When tetragonal LiInO₂ is calculated with r²SCAN, the volume is 10.9 Å³/atom.

When Ba₂Sr₂Tl (I4/mmm, tetragonal) is calculated with GGA-PBEsol, the volume is 47.6 Å³/atom.

We ran r²SCAN on La2ZnO4 (I4/mmm) and found that its net magnetic moment is 0.00 μB/atom.

We ran r²SCAN+rVV10 on Ra2CaCl6 (P-62m) and found that its volume is 27.6 Å³/atom.